Simulation summary

Within DFT-PBEsol, Ta2WAl (P4/mmm) is found to have an average DOS within approximately ±0.4 eV of the Fermi level of 0.585 states/eV per atom.
Within r2SCAN+rVV10, PdNiSi (P4/nmm, #129) is found to have a V/N of 12.5 Å^3/atom.
Ti2Co4CuRh (P4/mmm, #123) (m/n superlattice, m = 2, n = 2) was studied in DFT (LDA), where its V/N equals 11.3 Å^3/atom.
Within MACE-MPA-0 (machine-learned potential), MoAs2 (C2/m) is found to have a formation enthalpy of -0.27 eV/atom.
Within DFT (LDA), ZnSiSbAs (Pc) (2 + 2 superlattice) (remark: doubtful: it includes the strain energy of another functional's geometry) is found to have a formation enthalpy of -0.03 eV/atom.
MgIrZn (Amm2) was studied in PET-OMat-S (machine-learned potential), where its B_0 equals 126 GPa.
Within MACE-MPA-0 (machine-learned potential), YGaCO (P63mc, #186) is found to have a formation enthalpy of -1.39 eV/atom.
Within DFT-PBEsol, MnCrB2 (P2/c) (2 + 2 superlattice) is found to have a total magnetic moment per atom of 0.17 Bohr magnetons per atom.
Within MACE-MPA-0 (machine-learned potential), PdCuIn2Bi (P3m1, #156) is found to have a B_0 of 64 GPa.
SrMgPF (P4/nmm) was studied in WC, where its strong optical absorption onset E_onset at 10 μm⁻¹ equals 3.008 eV, its reflectivity at 589 nm equals 24.00 %, its refractive index at 589 nm equals 2.921, its imaginary refractive index (589 nm) equals 0.012, its refractive index at 193 nm equals 0.753 and its imaginary refractive index (193 nm) equals 1.817.
KNaNb2O6 (P4/mmm) (1 + 1 superlattice) was studied in BEEF-vdW (remark: doubtful: it includes the strain energy of another functional's geometry), where its formation enthalpy equals -2.55 eV/atom.
cubic antiperovskite Sr3SnO was studied in WC, where its calculated band-gap energy equals 0.00 eV.
Within rMS-RPBEl, KRbTiCl5 (Pmmm, #47) (m/n superlattice, m = 1, n = 1) is found to have an average DOS within approximately ±0.4 eV of the Fermi level of 0.262 states/eV per atom, a spin polarization near the Fermi level of 100 % and a maximum local spin moment of 0.885 μB.
Within LDA (VWN), ordered Fe3Al0.5Ga0.5 (P4/mmm, #123) (m/n superlattice, m = 1, n = 1) is found to have an average DOS within approximately ±0.4 eV of the Fermi level of 1.111 states/eV per atom, a spin polarization near the Fermi level of -11.50 % and a maximum local spin moment of 2.340 μB.
SrPdAu4 (P-6m2) was studied in rSCAN, where its average DOS within approximately ±0.4 eV of the Fermi level equals 0.268 states/eV per atom.
Ta2RhCu5 (Amm2, #38) was studied in DFT (LDA), where its average DOS within approximately ±0.4 eV of the Fermi level equals 0.729 states/eV per atom.